Simulation summary

With r²SCAN, we obtain for GaAlP2 in Pmm2 (remark: without LO-TO splitting) a top zone-centre optical mode of 456 1/cm.
With HSE, we obtain for K4SeSO6 in #156 a computed bandgap of 5.76 eV.
With GGA-PBEsol, we obtain for RuCo2Ag in #156 (under 6 GPa) a computed bandgap of 0.00 eV.
Calculations on CaLa2Ru in #166 with r²SCAN yield an E_f of -0.16 eV atom⁻¹.